[r²SCAN] cubic Ir2FeAl (Fm-3m): states at Fermi level with spin-orbit coupling = 0.52 per eV per atom, cohesive energy with spin-orbit coupling = 5.84 eV/atom
[r²SCAN] tetragonal Sc4IrGa3 (P4/mmm): states at the Fermi level = 0.43 per eV per atom
[r2SCAN+U] monoclinic SrLaFeRuO6 (Pc) (remark: Some of its fitted couplings may be false, so none of these values can be relied on): mean spins with what they induce (Fe) = 5 μB, mean spins with what they induce (Ru) = 2 μB
[r²SCAN] cubic ScHfNi2 (Fm-3m): electrons per atom (filled shells, Sc 3d) = 1.9, band centre from the Fermi level (filled shells, Sc 3d) = -2.49 eV, electrons per atom (filled shells, Hf 5d) = 3.2, band centre from the Fermi level (filled shells, Hf 5d) = -2.62 eV, electrons per atom (filled shells, Ni 3d) = 8.8, band centre from the Fermi level (filled shells, Ni 3d) = -2.29 eV
[r²SCAN] tetragonal SrIrPdSn2 (P4/nmm): reflectance (450 nm) = 41 %, reflectance (550 nm) = 56 %, reflectance (633 nm) = 62 %, reflectance (650 nm) = 64 %
[r2SCAN+rVV10] Bi4As3Te (Pm): elastic constant (C11) = 74.4 GPa, elastic constant (C12) = 24.1 GPa, elastic constant (C13) = 42.6 GPa, elastic constant (C22) = 87.2 GPa, elastic constant (C23) = 34.8 GPa, elastic constant (C33) = 43.2 GPa
[r2SCAN+U] LiTl2Pu3O12 (C2/m): volume = 17 Å³/atom
[r²SCAN] rhombohedral LiGdSeS (R3m): bulk modulus = 45 GPa
[r²SCAN] orthorhombic Mn2Pd3Pt3 (Pmmm): largest spin moment within a sphere = 4.11 μB
[r2SCAN+rVV10] tetragonal YZrSb (P4/nmm): mean Bader charge (Y) = 1.49 e, mean Bader charge (Zr) = 0.57 e, mean Bader charge (Sb) = -2.06 e
[r²SCAN] orthorhombic Sr2LaGa4 (Immm): colour CIELAB (L*) = 75, colour CIELAB (a*) = -3, colour CIELAB (b*) = 2, colour CIELAB (C*) = 4
[r²SCAN] monoclinic Ca2RhSi2 (C2/m): calculated band gap = 0.0 eV
[r²SCAN] CaAlSiH (P3m1): gap slope with pressure = -29.3 meV/GPa, calculated gap slope with log volume = 1.54 eV, calculated least direct gap slope with log volume = -0.69 eV, hydrostatic bulk modulus = 52.4 GPa
[r²SCAN] orthorhombic Ba2Zn2In (Immm): interband ε2 (3 eV) = 9.8, interband ε2 (5 eV) = 4.0
[r²SCAN] monoclinic Bi7Ti4TaO21 (C2): mean Bader basin volume (Bi) = 17.8 Å³, mean Bader basin volume (Ti) = 7.1 Å³, mean Bader basin volume (Ta) = 9.2 Å³, mean Bader basin volume (O) = 12.8 Å³
[r2SCAN+rVV10 shifted to the HSE06 gap] monoclinic C9H11N3O2 (Cc): refractive index at 589 nm (nearly perpendicular to the bc plane) = 1.55, refractive index at 589 nm (at 5° from c) = 1.97, refractive index at 589 nm (along b) = 2.00
[r2SCAN+U] tetragonal BaLa2Mn2O7 (I4/mmm): absorption of a small sphere in water (400 to 700 nm) = 9.3 μm²/μm³, absorption of a small sphere in water (700 to 1350 nm) = 16 μm²/μm³
[r2SCAN+rVV10] monoclinic Pb6Se5 (C2/m): absorption of a small sphere in water (400 to 700 nm) = 7.9 μm²/μm³, absorption of a small sphere in water (700 to 1350 nm) = 5.1 μm²/μm³
[r2SCAN+rVV10] Rb2Te5 (C2/m): gap slope with pressure = -135 meV/GPa, calculated gap slope with log volume = 2.55 eV, calculated least direct gap slope with log volume = 3.25 eV, hydrostatic bulk modulus = 18.8 GPa
[r²SCAN] monoclinic RbErP2O7 (P21/c): bulk modulus = 37 GPa
[r²SCAN] tetragonal HfPt6Zn (P4/mmm): nearest neighbours (Pt–Pt) = 2.76 Å, nearest neighbours (Pt–Zn) = 2.76 Å, nearest neighbours (Hf–Pt) = 2.81 Å
[r²SCAN] Rh2CuZn6 (C2/m): plasma frequency = 5.55 eV, rms Fermi velocity = 6.85 ×10⁵ m/s, resistivity times mean free path = 11.4 ×10⁻¹⁶ Ω m², lowest plasma frequency = 4.83 eV, highest plasma frequency = 6.06 eV, resistivity times mean free path along best axis = 9.59 ×10⁻¹⁶ Ω m²
[r2SCAN+rVV10 shifted to the HSE06 gap] triclinic AuGaTe2 (P1): refractive index at 589 nm (at 45° from b) = 3.68, refractive index at 589 nm (another way at 45° from b) = 4.19, refractive index at 589 nm (at 22° from a) = 4.68
[r²SCAN] Eu3B2S6 (C2/c): other spins edge below the valence band top = 2.02 eV, other spins edge above the conduction band bottom = 0.57 eV
[r²SCAN] orthorhombic Sc2Ag2Ga3 (Cmcm): states at the Fermi level = 0.57 per eV per atom
[r²SCAN] monoclinic Ni2PdPt2 (C2/m): states at the Fermi level = 0.89 per eV per atom
[r²SCAN] orthorhombic Fe3Co3Ge2 (Pmmm): shear modulus = 96.7 GPa, Young's modulus = 249 GPa, Poisson ratio = 0.29, density = 8.75 g/cm³, hydrostatic bulk modulus = 193 GPa, universal anisotropy index = 0.75
[r²SCAN] orthorhombic W2O3(PO4)2 (Pnnm): mean Bader charge (W) = 3.18 e, mean Bader charge (P) = 3.91 e, mean Bader charge (O) = -1.29 e
[r²SCAN] orthorhombic MnFeCoGa (Pmmm): plasma frequency = 4.12 eV, rms Fermi velocity = 4.04 ×10⁵ m/s, resistivity times mean free path = 13.1 ×10⁻¹⁶ Ω m², lowest plasma frequency = 3.56 eV, highest plasma frequency = 4.64 eV, resistivity times mean free path along best axis = 10.1 ×10⁻¹⁶ Ω m²
[r²SCAN] orthorhombic LaScCu10 (Pmmm): mean Bader basin volume (La) = 20.8 Å³, mean Bader basin volume (Sc) = 11.8 Å³, mean Bader basin volume (Cu) = 14.2 Å³
[r²SCAN] tetragonal Sr2Pd3CuGa4 (P-4m2): bulk modulus = 83 GPa
[r²SCAN] tetragonal LaOTeS2 (P4/nmm): volume = 22 Å³/atom